Simulation summary

compound & symmetry & system & functional & remark & result \\
\hline
L12 Pd$_{3}$Au & - & - & HSE & - & electronic density of states near the Fermi level (within about 0.2 eV) 0.816 states/eV per atom \\
Zr$_{2}$InN MAX phase & - & +2% (11$\bar{2}$0) biaxial strain, out-of-plane dimension fixed & r²SCAN & - & electronic density of states near the Fermi level (within about 0.2 eV) 0.425 states/eV per atom; strain energy per atom 14.19 meV atom⁻¹; average in-plane stress (σ$_{xx}$ + σ$_{yy}$)/2 (tensile > 0) 6.127 GPa \\
In2 O1 Ti6 & No. 164 & - & LDA & - & electronic density of states near the Fermi level (within about 0.2 eV) 1.112 states/eV per atom \\
Al4 Au1 Cu3 & No. 123 & - & WC & - & electronic density of states near the Fermi level (within about 0.2 eV) 0.307 states/eV per atom \\
Cu7In & Fm-3m & on the lattice of Pt7In & r²SCAN & - & electronic density of states near the Fermi level (within about 0.2 eV) 0.247 states/eV per atom \\
A15 V$_{3}$Ir & - & uniaxially strained by +3% along [001], zero transverse strain & GGA-PBEsol & - & electronic density of states near the Fermi level (within about 0.2 eV) 0.683 states/eV per atom; strain energy per atom 16.78 meV atom⁻¹; uniaxial stress σ (positive in tension) 13.00 GPa \\
Ag1 La1 Te1 & No. 129 & [100] axis strained uniaxially by +1.5% & r²SCAN+SOC & - & electronic density of states near the Fermi level (within about 0.2 eV) 0.218 states/eV per atom; strain energy per atom 0.909 meV atom⁻¹; uniaxial stress σ (positive in tension) 0.612 GPa \\
Hf3 N2 S2 Zr1 & No. 156 & in the Hf$_{3}$ZrC$_{2}$S$_{2}$ lattice & LAK & - & electronic density of states near the Fermi level (within about 0.2 eV) 0.413 states/eV per atom \\
Ag3 Au1 Sc2 & No. 99 & - & r²SCAN+rVV10 & - & electronic density of states near the Fermi level (within about 0.2 eV) 0.361 states/eV per atom \\
Zr2ZnN & P63/mmc & - & WC & - & electronic density of states near the Fermi level (within about 0.2 eV) 0.474 states/eV per atom \\
Cu4 Fe1 S4 & No. 121 & at 4.5 GPa & HSE & - & electronic density of states near the Fermi level (within about 0.2 eV) 0.237 states/eV per atom; electron spin polarization in an energy window around E$_{F}$ 95.89 %; largest atomic spin magnetic moment 3.544 μ_B \\
La1 Rh1 Sc1 & No. 129 & - & GGA-PBEsol & - & electronic density of states near the Fermi level (within about 0.2 eV) 1.185 states/eV per atom; unscreened plasma energy averaged over polarisation directions 4.073 eV; in-plane Drude plasma frequency 3.540 eV; bare c-axis plasma frequency ω$_{p}$,c 4.971 eV; orientation-averaged ρλ product 10.79 10⁻¹⁶ Ω m²; in-plane ρ$_{0}$ × λ (⊥ c) 12.83 10⁻¹⁶ Ω m² \\
TiRuCoP2 & I-4m2 & on the lattice of ScRuCoP2 & MS1 & - & electronic density of states near the Fermi level (within about 0.2 eV) 0.497 states/eV per atom \\
Nb1 Sb1 Ti1 & No. 139 & - & HSE & - & electronic density of states near the Fermi level (within about 0.2 eV) 0.487 states/eV per atom \\
V6NiPt & Pm-3 & - & LAK & - & electronic density of states near the Fermi level (within about 0.2 eV) 1.252 states/eV per atom \\
Y2NiAg & Amm2 & +4.5% shear strain between [001] and [100] & r²SCAN+rVV10 & - & electronic density of states near the Fermi level (within about 0.2 eV) 0.628 states/eV per atom; mean Fermi speed 4.138 10⁵ m/s; strain energy per atom 3.689 meV atom⁻¹; shear component of the stress tensor 1.199 GPa \\
Se2 Te2 Ti1 Zr1 & No. 156 & - & r²SCAN+rVV10+SOC & - & electronic density of states near the Fermi level (within about 0.2 eV) 0.301 states/eV per atom \\
Mg2NbAg3 & P4/mmm & on the lattice of Mg2NbPd3 & GGA-PBEsol & - & electronic density of states near the Fermi level (within about 0.2 eV) 0.430 states/eV per atom; unscreened plasma energy averaged over polarisation directions 6.373 eV; in-plane Drude plasma frequency 7.242 eV; bare c-axis plasma frequency ω$_{p}$,c 4.115 eV; orientation-averaged ρλ product 9.832 10⁻¹⁶ Ω m²; in-plane ρ$_{0}$ × λ (⊥ c) 7.741 10⁻¹⁶ Ω m² \\
Ir1 Ru1 Y1 & No. 74 & (001) biaxial strain, ε = -1.5% & OFR2 & - & electronic density of states near the Fermi level (within about 0.2 eV) 0.939 states/eV per atom \\
Cs2 F1 I3 V1 & No. 71 & [010] axis strained uniaxially by +1% & LDA & - & electronic density of states near the Fermi level (within about 0.2 eV) 0.460 states/eV per atom; electron spin polarization in an energy window around E$_{F}$ 100 %; largest atomic spin magnetic moment 2.901 μ_B \\
Ti4InC2Se & P-6m2 & - & HSE12 & - & electronic density of states near the Fermi level (within about 0.2 eV) 0.172 states/eV per atom \\
Ga2 In1 P1 Sb2 & No. 156 & at 6 GPa & HSE & - & electronic density of states near the Fermi level (within about 0.2 eV) 0.041 states/eV per atom \\
TaAs (tantalum arsenide) & No. 71 & - & r²SCAN & - & electronic density of states near the Fermi level (within about 0.2 eV) 0.494 states/eV per atom; mean Fermi speed 5.167 10⁵ m/s; unscreened plasma energy averaged over polarisation directions 4.827 eV; orientation-averaged ρλ product 12.45 10⁻¹⁶ Ω m² \\
Au1 B1 & No. 164 & in the PtB lattice & MS0 & - & electronic density of states near the Fermi level (within about 0.2 eV) 0.449 states/eV per atom; mean Fermi speed 6.514 10⁵ m/s \\
Si2 Ta1 V2 & No. 127 & - & r²SCAN & doubtful: the average over energy may be far from the value at the Fermi level itself, and can even change the other way & electronic density of states near the Fermi level (within about 0.2 eV) 0.698 states/eV per atom \\
Nb1 Ti1 Zn2 & No. 123 & [100] axis strained uniaxially by -2% & r²SCAN & - & electronic density of states near the Fermi level (within about 0.2 eV) 0.622 states/eV per atom; mean Fermi speed 4.201 10⁵ m/s; strain energy per atom 2.446 meV atom⁻¹; uniaxial stress σ (positive in tension) -2.540 GPa \\
Zn2Ni3In & R-3m & - & GGA-PBEsol & - & electronic density of states near the Fermi level (within about 0.2 eV) 0.849 states/eV per atom; G$_{VRH}$ 34.08 GPa; Hill-averaged Young's modulus 93.64 GPa; elastic constant C$_{11}$ 184.2 GPa; elastic constant C$_{12}$ 123.6 GPa; elastic constant C$_{13}$ 96.00 GPa \\
Si4 Ti2 W1 Zr1 & No. 6 & - & AM05 & - & electronic density of states near the Fermi level (within about 0.2 eV) 0.569 states/eV per atom \\
Si2CGe & P3m1 & +2.4% biaxial strain in the (0001) plane, other dimensions held & r²SCAN+SOC & - & electronic density of states near the Fermi level (within about 0.2 eV) 0.151 states/eV per atom; mean Fermi speed 3.960 10⁵ m/s; strain energy per atom 13.20 meV atom⁻¹; average in-plane stress (σ$_{xx}$ + σ$_{yy}$)/2 (tensile > 0) 5.626 GPa \\
Zr4CB3 & P2/m & - & r²SCAN+SOC & - & electronic density of states near the Fermi level (within about 0.2 eV) 0.396 states/eV per atom \\
Ag1 Mg1 Sc2 & No. 225 & in the MgY$_{2}$Ag lattice & r²SCAN+SOC & - & electronic density of states near the Fermi level (within about 0.2 eV) 1.025 states/eV per atom; mean Fermi speed 3.497 10⁵ m/s \\
NbCo2Cu & Fm-3m & +0.75% biaxial strain in the (001) plane & HSE & - & electronic density of states near the Fermi level (within about 0.2 eV) 0.168 states/eV per atom; mean Fermi speed 3.778 10⁵ m/s; strain energy per atom 1.085 meV atom⁻¹; average in-plane stress (σ$_{xx}$ + σ$_{yy}$)/2 (tensile > 0) 1.850 GPa \\